Simulation summary

Calculations on the aqueous HO2⁻ etch step that breaks the Ge-O bond of the GeO2 model cluster Ge(OH)3-OGe(OH)3 but not the etchant's O-O bond (with 3 extra explicit water molecules and 1 M etchant, via an associative route) with B3LYP-D4/C-PCM (remark: this method missed its lab check) yield a Gibbs free energy rise ΔG (25 °C, between the two barrier-defining points of ωB97M-V) of 33.1 kJ/mol. Calculations on ruthenium [P6_3/mmc, #194] (pure shear stress on the (0001) plane in the [1-100] direction) with DFT (r2SCAN) (remark: this method missed its lab check) yield a theoretical shear strength at the first true-stress peak of 17.8 GPa and a theoretical strength as a fraction of the shear modulus (τ_th/μ) of 0.090. With HSE06 on r²SCAN geometries, we obtain for an O atom (bonded to 1 In and 2 Ga; 3.61 Å from the defect) at interstitial H (charge -1; as a hydroxyl; nearest metals Ga at 2.4 Å, In at 2.8 Å, In at 2.8 Å, Ga at 2.9 Å and Zn at 2.9 Å) in low-density a-InGaZnO4 model with ρ = 5.53 g·cm⁻³ (remark: such values missed their lab check; a learned potential made the glass; it may ionize in a larger cell; metals trap two of the electrons, and in HSE06 such forms are almost never as stable as charge +1; includes a lasting rearrangement of the glass; the sign means little, as η is near 1) a nuclear quadrupole coupling constant C_Q of ¹⁷O of -5.11 MHz. Calculations on an O atom (bonded to 2 Ga and 2 Zn at 1.87 to 2.08 Å) in amorphous indium gallium zinc oxide with an atomic ratio of In:Ga:Zn = 1:1:4 (defect-free, melt-quenched sample 4) with HSE06 on r²SCAN geometries (remark: such values missed their lab check; a learned potential made the glass) yield a nuclear quadrupole coupling constant C_Q of ¹⁷O of -2.72 MHz.